PET-OMat-S (machine-learned potential) predicts that cubic ZrPbO3 has a G_Hill of 77.78 GPa, a VRH Young's modulus of 199.9 GPa, a C11 of 292.9 GPa, a C12 of 86.41 GPa, a C44 of 64.28 GPa and a VRH Poisson's ratio of 0.285. When ZrPbO3 (Pm-3m) is measured, the C11 is 180 GPa (cubic perovskite, single crystal, paraelectric phase, just above Tc, slightly clamped, Brillouin light scattering) and the C44 is 62.6 GPa (cubic perovskite, single crystal, paraelectric phase, close to the antiferroelectric transition temperature, Brillouin light scattering).

PBEsol predicts that Ta in Im-3m has a mean density of states in a window of roughly ±0.2 eV centred on E_F of 1.288 states/eV per atom and an average Fermi velocity of 6.183 10⁵ m/s.